Calculated properties

EAM (force field) predicts that Cu3AgNi (space group No. 44) (biaxially strained by -1.5% in the (001) plane) has a V/N of 13.1 A^3/atom.